DFT results

1. zinc-blende InP (space group F-43m), Na on In's site, charge -2, atom: P with 3 In at 2.50 Å and 1 Na at 2.62 Å, 2.6 Å from the defect: r2SCAN ground-state partial charge on phosphorus from Bader analysis -0.92 e, P Bader charge variation ΔQ with respect to the perfect lattice -0.08 e
2. gallium phosphide, substitutional Rh impurity at the Ga site, charge +2, atom: P with 1 Rh at 2.27 Å and 3 Ga at 2.42 to 2.43 Å, 2.3 Å from the defect: r2SCAN ground-state partial charge on phosphorus from Bader analysis -0.48 e, P Bader charge variation ΔQ with respect to the perfect lattice 0.32 e